Simulation summary

compound; symmetry; system; theory; remark; result
CuNiCl₃I; P1; -; DFT (PBEsol); not the ground state; V/N 26 Å^3/atom
infinite-layer SrCuO₂; -; under uniaxial strain of -0.75% in the [001] direction; DFT (r2SCAN); -; "DOS near EF (about ±0.2 eV) 0.175 states/eV per atom; ⟨vF⟩ 6.883 10⁵ m/s; E_strain 0.394 meV per atom; applied uniaxial stress (σ > 0 for tension) -1.268 GPa"
K₂H₄CoTe₂O₁₀; P1̄; -; hybrid DFT (HSE06); -; theoretical Eg 1.7 eV
Zr4TaN4; I4/m; -; SOGGA; -; DOS near EF (about ±0.2 eV) 0.308 states/eV per atom
Ag₂B₂SSe₃; C2; C2 atomic arrangement with 50% mixed pairs; DD-r2SCANH; -; theoretical Eg 2.7 eV
Ir₈Ge; I4/mmm; -; SevenNet-l3i5 (machine-learned potential); -; "elastic stiffness coefficient c44 125.7 GPa; Hill-averaged Poisson ratio 0.371; polycrystalline longitudinal sound velocity 4.818 km/s; polycrystalline shear wave velocity 2.184 km/s; Debye temperature from elastic constants 300.1 K"
C₁₈H₈B₂N₄O₄; P1̄; 3 GPa; EV93; doubtful; CBM effective mass 2.32 m₀
Sc₄SnTe₃; Pm3̄m; with the lattice vectors of Sc₄GeTe₃; DFT (PBEsol); -; "DOS near EF (about ±0.2 eV) 0.452 states/eV per atom; arithmetic mean of the Voigt and Reuss shear moduli 39.71 GPa; Young's modulus (Voigt–Reuss–Hill average) 103.0 GPa; elastic stiffness coefficient c11 208.8 GPa; elastic stiffness coefficient c12 22.80 GPa; elastic stiffness coefficient c44 20.57 GPa"
Cs₂RbAsF₆; Fm3̄m; -; PET-MAD-S 1.6 (machine-learned potential); -; V/N 21 Å^3/atom
AlSI; P2₁/m; -; rev-vdW-DF2; -; "arithmetic mean of the Voigt and Reuss shear moduli 9.91 GPa; Young's modulus (Voigt–Reuss–Hill average) 24.33 GPa; Hill-averaged Poisson ratio 0.227"
Ir₄Co; R3̄m; -; N12; -; net spin moment 0.3 μ_B/atom
CoNi₂Ga; P4/mmm; (001)-plane biaxial strain: -1%; PBEsol+DMFT; -; theoretical Eg 0.0 eV
Mg₂ZrMnN₄; P2/m; -; DFT (PBEsol); -; net spin moment 0.4 μ_B/atom
Mg₄Zn₃O₇; R3m; (112̄0)-plane biaxial strain: -3%; DFT (PBEsol); -; "hole conductivity effective mass (directional harmonic mean) 1.198 m₀; E_strain 20.08 meV per atom; average of the two in-plane principal stresses (tension taken as positive) -11.48 GPa"
CoNiInSb; Pmma; (100)-plane biaxial strain: -1.5%; PBEsol+SOC; -; net spin moment 0.1 μ_B/atom
Cs₅AuO₂Se; P4/mmm; -; DFT (PBEsol); -; V/N 36 Å^3/atom
Ca₂MgHgSb₄; I4̄m2; -; DFT (r2SCAN); -; E_f -0.6 eV per atom
NiV₂Si₂; P4/mbm; -; SevenNet-0 (machine-learned potential); without LO-TO splitting; highest phonon wavenumber at q = 0 (without LO–TO splitting) 437 cm⁻¹
BiVCl₆; R3̄; under uniaxial strain of +2% in the [0001] direction; r2SCAN+SOC; -; "DOS near EF (about ±0.2 eV) 0.745 states/eV per atom; largest atomic spin magnetic moment 1.930 μ_B; largest single-atom μ_orb (magnitude) 0.081 μ_B"
GeSn2Zn3O6; P4mm; -; r2SCAN+rVV10; -; hole conductivity effective mass (directional harmonic mean) 0.868 m₀
Gd₂Rh₃Al; R3̄m; 7.5 GPa; PBEsol+DMFT; -; "largest persistent d-electron local moment in the paramagnet 0.040 μ_B; largest equal-time local magnetic moment of any d shell 1.180 μ_B; quasiparticle mass renormalisation 1.046"
MnCo₄In₃; R3̄m; (0001)-plane biaxial strain: +1.5%; DFT (r2SCAN); doubtful; V/N 15 Å^3/atom
SnGeSi₆; I4̄; (100)-plane biaxial strain: +2.4%; CAM-B3LYP; -; theoretical direct band gap 3.596 eV
CeCu₃B₂; P6/mmm; -; DFT-LDA; doubtful: it includes the strain energy of another functional's geometry; E_f 0.1 eV per atom